crystal & symmetry & case & theory & remark & result \\
\hline
amorphous mixed oxide of indium, gallium and zinc in the atomic proportions 1:2:1 & - & O atom (of a hydroxyl; neighbours Ga at 1.90 Å (which has 4 O), Ga at 1.97 Å (5 O); H at 0.971 Å; 0.97 Å from the defect) at interstitial H (charge +1; as a hydroxyl; nearest metals Ga at 2.4 Å, Ga at 2.4 Å, Zn at 2.4 Å, Ga at 2.7 Å and Zn at 2.8 Å), convolved with a 1 eV broadening function, energies calibrated on the observed peak of ZnO & LAK with a full core hole on r²SCAN geometries & not checked against measurements; a learned potential made the glass & maximum cross section σ$_{max}$ of the sole O K-edge absorption peak 1.70 Mb \\
the gas-phase reaction Hf(N(CH3)2)3Cp + SiH3OH → Hf(N(CH3)2)3(OSiH3) + CpH & - & second reactant: a molecular model of a lone silanol, in its smallest model; surface modeled: silica & PW6B95-D3(BJ)//ωB97X-D3(BJ) & not checked against measurements & enthalpy barrier at 298 K with respect to the free reactants on the singlet potential energy surface 49.4 kJ/mol \\
gaseous PH2(OMe)⁺ & - & doublet, cation of: methoxyphosphine & ωB97X-D3(BJ) & - & ZPE 1.645 eV; lowest normal-mode frequency (harmonic) 87 1/cm; ω$_{max}$ (harmonic) 3226 1/cm \\
a-InGaZnO$_{4}$ at a low density of 4.75 g/cm³ & - & O atom (bonded to 2 In and 1 Ga at 1.82 to 2.22 Å) (the higher in coupling of 2 such), quenched, defect-free, sample ID 2 & LAK on r²SCAN geometries & such values missed their lab check; a learned potential made the glass & C_Q (e²qQ/h) of ¹⁷O 4.95 MHz \\
cyclic C(CH$_{2}$CH$_{3}$)CH$_{2}$CH$_{2}$CH$_{2}$CH$_{2}$CH$_{2}$ adsorbed on the Mo(110) surface & - & - & rev-vdW-DF2 & this method missed its lab check & ΔE$_{f}$ [CH$_{4}$(g)/H$_{2}$(g) reference] 4.80 eV \\
*CH$_{3}$NHCCH$_{2}$ → *CH$_{2}$CNHCH$_{2}$ + *H over Ru(0001) & - & - & optB88-vdW//rev-vdW-DF2 & not checked against measurements & surface reaction energy ΔE, each adsorbate in its own cell -0.12 eV \\
elemental rhodium & Fm$\bar{3}$m, #225 & under [111] uniaxial compressive stress & DFT (r2SCAN) & run without spin, though a magnetic state lies lower at the highest stress; past the first instability in r2SCAN & frequency of the softest non-translational phonon mode in a small supercell under 12% compressive strain (negative values denote imaginary modes) -2.41 THz; frequency of the softest non-translational phonon mode in a small supercell under 14% compressive strain (negative values denote imaginary modes) -4.62 THz \\
interstitial H in non-crystalline In-Zn oxide of metal ratio In:Zn = 5:1 & - & simulation cell of 174 atoms, sample ID 3 & HSE06 (relaxed in HSE06) + transition-state theory with r²SCAN prefactors & a learned potential made the glass; the activation energy is too high, to judge by measurements; corrected for the glass's own relaxation & diffusion activation energy of the defect (charge state +1, 100–400 °C) 1.04 eV; lg(D$_{0}$ / cm² s⁻¹), charge state +1, Arrhenius fit over 100–400 °C -2.0 \\
3C-carborundum & F$\bar{4}$3m, #216 & Cr-on-Si substitution (Cr$_{Si}$) & hybrid DFT (HSE06) & - & d$_{min}$(Cr–C), q = 0 1.94 Å; Cr off-site displacement, q = 0 0.00 Å \\
gas-phase ion-pair formation e⁻ + Mo(EtCp)(CO)(NO) → Mo(EtCp)(CO)⁺ + NO⁻ + e⁻ & - & - & r²SCAN-D4//ωB97X-D3(BJ) & not checked against measurements & thermochemical threshold E$_{th}$(0 K) 9.70 eV \\
gas-phase dissociative ionization e⁻ + SiMe(NEt2) → SiMe + NEt2⁺ (rearranged) + 2 e⁻ & - & - & B2GP-PLYP-D3(BJ)//ωB97X-D3(BJ) & not checked against measurements & thermochemical threshold E$_{th}$(0 K) 9.05 eV \\
monoclinic hafnium(IV) oxide & - & Ni-on-Hf substitution (Ni$_{Hf}$), charge -1, spin 1/2, about C1 symmetry, nucleus: Ni with 6 O at 1.86 to 2.22 Å, part of the defect and with the most spin & r²SCAN on HSE06 geometries & the ground state is unsure & atomic spin population (Voronoi partitioning) 0.955 electrons \\